[HISS] C_O close to the interface of the a-SiO2/a-InGaZnO4 heterostructure, model no. 2, d_int = 4.0 Å (in a-InGaZnO4, from interface #1) (remark: one site in one model; the glass itself may hold the carrier; includes a wider rearrangement of the stack; an unsure charge correction; the same calculation in HSE06 missed its lab check): +4/-2 CTL referenced to the VBM of amorphous InGaZnO4 = 3.21 eV